{"compound": "tetragonal MnB", "space_group": "I41/amd", "system": "Ti on the Mn site (Ti(Mn)), 1 in 16", "method": "DFT-r2SCAN", "DOS near E_F (about ±0.4 eV) [states/eV per atom]": 0.374, "spin polarization ratio near the Fermi energy [%]": 8.35, "total magnetic moment per cell [Bohr magnetons]": 31.39, "largest atomic spin magnetic moment [Bohr magnetons]": 2.361}
{"compound": "rhombohedral La2BiTe", "space_group": "R-3m", "method": "BLYP", "DOS near E_F (about ±0.4 eV) [states/eV per atom]": 0.537}
{"compound": "Cu3Al", "space_group": "Pmmn", "system": "Na substituting for Al, 25% Na", "method": "DFT-r2SCAN", "DOS near E_F (about ±0.4 eV) [states/eV per atom]": 0.287}
{"compound": "NbMo4SSe9", "system": "neutral antisite Nb on the Mo sublattice (Nb(Mo)) (next to 6 Se) in a sheet, 30-atom cell", "method": "DFT-HSE06", "DOS near E_F (about ±0.4 eV) [states/eV per atom]": 0.339}
{"compound": "tetragonal ZrGaSe", "space_group": "P4/nmm", "system": "S on the Se site (S(Se)), 1 in 8", "method": "SCAN", "DOS near E_F (about ±0.4 eV) [states/eV per atom]": 0.475}
{"compound": "CuTiGe", "space_group": "I4/mmm", "system": "Ga substituting for Ge, 1 in 18", "method": "DFT-PBEsol", "DOS near E_F (about ±0.4 eV) [states/eV per atom]": 0.453}
{"compound": "monoclinic Zr6C5O", "space_group": "C2/m", "system": "N on the C site (N(C)) (site 1 of 3), 1 in 20", "method": "DFT-PBEsol", "DOS near E_F (about ±0.4 eV) [states/eV per atom]": 0.231}
{"compound": "monoclinic TiNiSi4", "space_group": "C2/m", "method": "DFT-HSE06", "DOS near E_F (about ±0.4 eV) [states/eV per atom]": 0.238}
{"compound": "monoclinic Hf2ZrTaS8", "space_group": "Cm", "system": "As on the S site (As(S)) (site 6 of 8), 1 in 16", "method": "rVV10", "DOS near E_F (about ±0.4 eV) [states/eV per atom]": 0.246}
{"compound": "cubic TaNi5", "space_group": "F-43m", "system": "neutral antisite Ni on the Ta sublattice (Ni(Ta)), 24-atom cell", "method": "DFT (LDA)", "DOS near E_F (about ±0.4 eV) [states/eV per atom]": 1.257}
{"compound": "LaRu2In2B", "space_group": "P4/mmm", "system": "P substituting for B, 1 in 4", "method": "DFT (LDA)", "DOS near E_F (about ±0.4 eV) [states/eV per atom]": 0.501}
{"compound": "orthorhombic Nb4GaTe6Se2", "space_group": "Imm2", "system": "neutral antisite Nb on the Te sublattice (Nb(Te)) (site 2 of 3), 26-atom cell", "method": "DFT-PBEsol", "DOS near E_F (about ±0.4 eV) [states/eV per atom]": 0.586}
{"compound": "Zr2WMoS8", "space_group": "Pm", "system": "neutral S vacancy (site 2 of 8), 24-atom cell", "method": "GFN1-xTB (tight binding)", "remark": "doubtful: it relaxed to a cell whose proportions differ from the given one's by over 8%", "DOS near E_F (about ±0.4 eV) [states/eV per atom]": 0.610}
{"compound": "tetragonal Sc2ZnAl", "space_group": "P4/mmm", "method": "DFT-r2SCAN", "DOS near E_F (about ±0.4 eV) [states/eV per atom]": 0.565}
{"compound": "trigonal MgLaSn", "space_group": "P31m", "system": "neutral Sn interstitial (Sn(i)), 27-atom cell", "method": "TM", "DOS near E_F (about ±0.4 eV) [states/eV per atom]": 0.568}
{"compound": "TiMn2S6", "space_group": "P-3m1", "system": "Cl substituting for S (site 2 of 3), 1 in 24", "method": "rVV10", "DOS near E_F (about ±0.4 eV) [states/eV per atom]": 0.389, "spin polarization ratio near the Fermi energy [%]": -37.93, "total magnetic moment per cell [Bohr magnetons]": 23.01, "largest atomic spin magnetic moment [Bohr magnetons]": 2.850}
{"compound": "Ta5W2CN6", "space_group": "P3m1", "system": "Nb substituting for Ta (site 3 of 5), 6.67% Nb", "method": "r²SCAN+SOC", "DOS near E_F (about ±0.4 eV) [states/eV per atom]": 0.288}
{"compound": "tetragonal HfTi2N3", "space_group": "P4/nmm", "method": "MS1", "DOS near E_F (about ±0.4 eV) [states/eV per atom]": 0.375}
{"compound": "tetragonal Ni2B", "space_group": "I4/mcm", "method": "r²SCAN+SOC", "DOS near E_F (about ±0.4 eV) [states/eV per atom]": 0.626}
{"compound": "orthorhombic Cu2CdGeSe2Te2", "space_group": "Fmm2", "method": "DFT-HSE06", "DOS near E_F (about ±0.4 eV) [states/eV per atom]": 0.011}
{"compound": "tetragonal K2VFCl4", "space_group": "P4/mmm", "system": "neutral vacancy on the K sublattice (v(K)), 32-atom cell", "method": "vdW-DF-cx", "DOS near E_F (about ±0.4 eV) [states/eV per atom]": 0.467, "spin polarization ratio near the Fermi energy [%]": 100, "total magnetic moment per cell [Bohr magnetons]": 7, "largest atomic spin magnetic moment [Bohr magnetons]": 1.674}
{"compound": "CuAl2-type Ta2Ni", "space_group": "I4/mcm", "system": "Bi on the Ta site (Bi(Ta)), 1 in 16", "method": "DFT-PBEsol", "DOS near E_F (about ±0.4 eV) [states/eV per atom]": 0.877}
{"compound": "LaCu2O4", "space_group": "I41/a", "method": "DFT (LDA)", "DOS near E_F (about ±0.4 eV) [states/eV per atom]": 0.419, "largest atomic spin magnetic moment [Bohr magnetons]": 0.000}
{"compound": "monoclinic ZrVS4", "space_group": "Pc", "system": "Br on the S site (Br(S)) (site 3 of 4), 1 in 16", "method": "DFT-r2SCAN", "DOS near E_F (about ±0.4 eV) [states/eV per atom]": 0.210, "spin polarization ratio near the Fermi energy [%]": 93.11, "total magnetic moment per cell [Bohr magnetons]": 4.999, "largest atomic spin magnetic moment [Bohr magnetons]": 1.577}